DFT results

With PET-OMat-S (machine-learned potential), we obtain for Hf3Pt2NiSi3 (No. 156) a wavenumber of the lowest-lying optical phonon at the Brillouin zone centre (negative if imaginary) of 67.20 1/cm. With r2SCAN+D3(BJ), we obtain for C16H20S2 (No. 2) (at 1 GPa) a wavenumber of the lowest-lying optical phonon at the Brillouin zone centre (negative if imaginary) of 57.77 1/cm.